Computed values

A surface Cu atom (bonded to H and 8 Cu, and to Si of the adsorbate; 0.1 Å above the adsorbate-free surface's top heavy atom; one of 2 alike) beside the adsorbed product of the step SiH2Cl2 → SiH2Cl* + Cl* on bare Cu(100) (coverage 0.99 per nm²) was studied in r²SCAN ΔSCF on r²SCAN+rVV10 geometries (remark: its lab check passed, but had no case like this; the product may have lower forms), where its E_B(Cu 2p3/2) (E_F = 0, calibrated to one experimental line) equals 933.04 eV, its XPS chemical shift of Cu 2p3/2 from the substrate component equals 0.24 eV, its Cu 2p3/2 CLS in the initial-state approximation, relative to the substrate peak equals 0.17 eV and its ΔBE_final(Cu 2p3/2) vs. substrate peak equals 0.07 eV.

Within ωB97X-D3(BJ), the reactant complex of the gas-phase protolysis SiH2I2 + HN(CH3)2 → SiHI2N(CH3)2 + H2 (singlet) is found to have a Si-H internuclear distance for the bond broken in going from reactants to products of 1.47 angstrom, a MBO of the Si–H bond that breaks in the reaction of 0.94, a H-N internuclear distance for the bond broken in going from reactants to products of 1.02 angstrom, a MBO of the H–N bond that breaks in the reaction of 0.95, a Si–N separation for the bond created by the reaction of 2.19 angstrom and a Mayer bond order of the new Si–N bond made by the reaction of 0.44.

Within HSE06 + one-dimensional multiphonon theory, the Sn_Si-In_Si associate in Si (silicon) (net spin 1 μB at charge 0 and 0 μB at charge -1) (remark: the pair isn't bound at some charges; from an extrapolated curve; other routes probably dominate; such values missed their lab check badly, and real capture can be far faster) is found to have a direct non-radiative multiphonon capture cross-section for electrons at 300 K, defect initially in charge state 0 of 1.9e-22 cm², a direct non-radiative multiphonon capture cross-section for electrons at 450 K, defect initially in charge state 0 of 8.1e-21 cm², an electron capture coefficient C_n at 300 K by direct multiphonon capture, initial charge state 0 of 4e-15 cm³/s, an activation energy of the electron capture cross-section near 300 K, charge state 0 of 0.25 eV, a σ_p (direct multiphonon, 300 K, q = -1) of 9.6e-15 cm² and a σ_p (direct multiphonon, 150 K, q = -1) of 4.1e-15 cm².

Within r2SCAN meta-GGA, an O atom (bonded to 1 Ga and 3 Zn; 3.47 Å from the defect) at an O vacancy (charge +2; the missing O was bonded to 1 Ga and 3 Zn; nearest metals Zn at 2.1 Å, Ga at 2.3 Å, Zn at 2.5 Å, Zn at 2.7 Å and Zn at 2.9 Å) in a-GaZnO (Ga:Zn = 1:2) (remark: not checked against measurements; a learned potential made the glass; includes a lasting rearrangement of the glass; without the cell's charged background, about 0.2 eV higher per unit of positive charge; with the core hole its sign may differ) is found to have an initial-state O 1s core-level binding energy shift relative to the O average in the defect-free film of 0.25 eV and a defect-induced initial-state shift in the O 1s binding energy of the same atom of 0.07 eV.

the isolated-molecule dissociation Nb(iPr)Cl4 → NbCl4 + iPr was studied in B2GP-PLYP-D3(BJ)//ωB97X-D3(BJ) (remark: not checked against measurements), where its 0 K bond dissociation energy equals 1.57 eV.

The reaction O-H* + BCl3 + NMe3 → O-BCl2* + NMe3·HCl (first ligand exchange) on (101) face of α-cristobalite (SiO2) bearing 4.9 single silanols (≡Si–OH) per square nanometre (1.63 nm² cell) was studied in rev-vdW-DF2//r²SCAN+rVV10 (remark: not checked against measurements; other bonds change too), where its overall reaction energy ΔE (isolated reactants → isolated products) equals -1.29 eV, its energy change on going from infinitely separated reactants to surface-bound products, before any desorb equals -2.48 eV and its energy cost of releasing the product molecule from the surface into the gas phase equals 1.19 eV.

A Zn atom (bonded to 4 O; 2.99 Å from the defect) at interstitial H (charge +1; as a hydroxyl; nearest metals Ga at 2.5 Å, In at 2.6 Å, In at 2.7 Å, Ga at 2.9 Å and Zn at 3.0 Å) in amorphous In-Ga-Zn oxide (In:Ga:Zn = 1:1:2) was studied in r2SCAN meta-GGA (remark: not checked against measurements; a learned potential made the glass; without the cell's charged background, about 0.2 eV higher per unit of positive charge; with the core hole its sign may differ), where its initial-state Zn 1s core-level binding energy shift relative to the Zn average in the defect-free film equals -0.11 eV and its defect-induced initial-state shift in the Zn 1s binding energy of the same atom equals 0.09 eV.

heavily titanium-doped 4H-SiC (P6_3mc) with 1.56% silicon-site substitution (7.6×10²⁰ cm⁻³) (periodic array of neutral dopants, site beside 4 C (quasi-cubic), at the undoped r2SCAN lattice, site symmetry 3m, no spin-orbit coupling) was studied in r2SCAN meta-GGA (remark: not checked against measurements; another form is close in energy, and other methods may prefer it), where its ratio of free-carrier concentration in the host bands to dopant concentration equals 0.00.

the reactant complex of the gas-phase abstraction TaH3Cp2 + Cl → TaH2Cp2 + HCl (doublet) was studied in PBE0-D3(BJ)//ωB97X-D3(BJ) (remark: not checked against measurements; strong spin-orbit coupling is left out), where its relative enthalpy at 298 K (vs. separated reactants) equals -40.0 kJ/mol.

the 6-cation-layer rutile (P42/mnm) TiO2(110) slab in vacuum (2×1 cell, bare, doped with 1 La for Ti and 1 F for O per 38 Å² cell, dopants in the outermost cation layer) was studied in r²SCAN+rVV10 (remark: this method missed its lab check), where its La segregation energy with respect to the middle of the slab (negative values favour segregation) equals -1.918 eV per La.

the reaction Ru(CO)4* → Ru(CO)3* + CO* on Ru/Si-terminated CsCl-type RuSi(110) precovered with 4.1 CO per nm² (0.97 nm² cell) was studied in r²SCAN+rVV10//rev-vdW-DF2 (remark: the same calculation in rev-vdW-DF2 missed its lab check on clean surfaces' barriers; the barrier may be too high, as the path starts above the reactants' lowest state; the saddle has no imaginary mode on a rigid slab; the clean surface's value is doubtful), where its TS energy shift, covered minus clean surface, gas-referenced equals 0.07 eV.

one Nb atom on a free-standing octahedral (1T) SnS2 monolayer missing one S atom from its upper face was studied in RPBE on r²SCAN+rVV10 geometries (remark: the same calculation in r2SCAN+rVV10 missed its lab check), where its depth of the deepest binding site below the free-atom energy (positive if bound) equals 7.74 eV and its lowest-energy-site energy with respect to an adatom on the pristine monolayer equals -2.58 eV.

the gas-phase silylation Ti(CH3CH(CH3)O)4 + Si2H6 → Ti(CH3CH(CH3)O)3(SiH3) + SiH3OCH(CH3)2 was studied in PW6B95-D3(BJ)//ωB97X-D3(BJ) (remark: not checked against measurements), where its activation enthalpy ΔH‡ at 298 K for the singlet pathway from isolated reactants equals 76.4 kJ/mol.

Within LAK on r²SCAN geometries, a Ga atom (bonded to 5 O; 3.82 Å from the defect) at an O vacancy holding one H (charge -1; as H on metal; the missing O was bonded to 1 In, 1 Ga and 1 Zn; nearest metals Ga at 1.5 Å, In at 1.8 Å, Zn at 2.3 Å, In at 3.4 Å and Ga at 3.6 Å) in amorphous 1:4:1 indium-gallium-zinc oxide (remark: such values missed their lab check; a learned potential made the glass; metals trap two of the electrons, and in HSE06 such forms are almost never as stable as charge +1) is found to have a gallium-71 quadrupolar coupling C_Q of -14.1 MHz.

the gas-phase silylation Co(tmeda)Cl2 + SiH2Cl2 → Co(SiHCl2)(tmeda)Cl + HCl (tmeda: tetramethylethylenediamine) was studied in PW6B95-D3(BJ)//ωB97X-D3(BJ) (remark: not checked against measurements), where its enthalpy of reaction at 298 K equals 111.4 kJ/mol.

Within r2SCAN meta-GGA, AlAs (aluminum arsenide) [F-43m, No. 216] (in biaxial tension in (100), equal strains in the plane, free along its normal) is found to have a mean in-plane true stress σ_∥ (biaxial ε = 0.8%) of 0.93 GPa, a mean in-plane true stress σ_∥ (biaxial ε = 2%) of 2.25 GPa, a mean in-plane true stress σ_∥ (biaxial ε = 4%) of 4.22 GPa, a mean in-plane true stress σ_∥ (biaxial ε = 6%) of 5.96 GPa, a mean in-plane true stress σ_∥ (biaxial ε = 8%) of 7.50 GPa and a mean in-plane true stress σ_∥ (biaxial ε = 10%) of 8.88 GPa.

Within r²SCAN+rVV10 on rev-vdW-DF2 geometries, an ordered monolayer of the phosphonic acid C11H23O3P (R-PO(OH)2 → RPO3H* + ½ H2, R = undec-10-enyl) on (111) face of bare gold (4.58 molecules per nm², 1 per cell) (remark: not checked against measurements; without the herringbone reconstruction) is found to have a ΔE_rxn per molecule (vs uncoated surface + gas, negative if favourable) of -1.44 eV and a bare-substrate work function of 5.25 eV.

Within HSE06-D3(BJ)//r²SCAN+rVV10, the etch step *Ga + *OH + HF(g) + H2O(g) → *Ga-F + H2O(g) + H2O(g) (HF turning OH into H2O, with H2O as the proton's relay) on hydroxyl-covered β-phase Ga2O3(010), terminal OH 5.8 nm⁻², bridging OH 5.8 nm⁻² (1.37 nm² cell) (remark: not checked against measurements) is found to have a total adsorption energy of the two co-adsorbed reactants (negative for exothermic adsorption) of -1.23 eV, an overall reaction energy (isolated reactants to isolated products) of 0.22 eV, an energy of the separated products relative to the separated reactants for the best site found of -0.38 eV and a final-state energy relative to the separated reactants (products still adsorbed) of -1.68 eV.

Pb on Al's site in InAl7N8 [Cm] (an ordered alloy, on the 2a site with 4 N neighbours at a mean 1.91 Å) was studied in r²SCAN with HSE06 band edges (remark: this method missed its lab check), where its maximum stable charge state equals 1 e and its lowest stable charge state equals -1 e.

Within optB88-vdW//rev-vdW-DF2, atomic I adsorbed on Ir(111) precovered with 1.9 hfac per nm² (1.61 nm² cell, hfac: hexafluoroacetylacetonate) (remark: the same calculation in rev-vdW-DF2 missed its lab check on clean surfaces; the clean surface's cell may differ in width) is found to have an adsorption energy penalty vs. the clean surface (positive = weaker binding) of 0.03 eV.

A Ga atom (bonded to 6 O; 3.33 Å from the defect) at an O vacancy holding two H (charge 0; as two H on metals; the missing O was bonded to 3 Ga; nearest metals Ga at 1.7 Å, Ga at 1.9 Å, Ga at 2.0 Å, Ga at 3.2 Å and Zn at 3.2 Å) in amorphous Ga-Zn oxide (Ga:Zn = 5:1) was studied in LAK on r²SCAN geometries (remark: such values missed their lab check; a learned potential made the glass; includes a lasting rearrangement of the glass), where its gallium-71 quadrupolar coupling C_Q equals 22.5 MHz.

Within r²SCAN+rVV10//rev-vdW-DF2, the reaction Ni(CH3C(O)CHC(CH2)O)(acac)* → Ni(acac)* + CH3C(O)CHC(CH2)O* on Si-terminated NiSi2(111) (acac: acetylacetonate) (remark: the same calculation in rev-vdW-DF2 missed its lab check; the barrier may be far too high, as the path may not begin at the reactant's lowest pose) is found to have an E_TS − E_IS, with the adsorbed reactant as initial state of 0.57 eV.

Within CCSD(T)//ωB97X-D3(BJ), the gas-phase DEA channel AlCl3(py) + e⁻ → AlCl3⁻ + py (py: pyridine) (remark: not checked against measurements) is found to have a reaction threshold energy from thermochemistry at 0 K of 0.45 eV.

Within r²SCAN on r²SCAN+rVV10 geometries, a surface O atom (bonded to 3 Hf, and to W of the adsorbate; 1.0 Å below the adsorbate-free surface's top heavy atom) beside intact adsorbed W(NtBu)2(NMe2)2 on surface-hydroxylated m-HfO2(-111) (2.3 OH_t and 2.3 OH_br per nm²) (coverage 0.57 per nm²) (remark: at best metastable, as a reacted form is lower) is found to have a ground-state QTAIM charge of O of -1.36 e and a Bader charge on O in the core-hole state, including the charge of the hole of -0.84 e.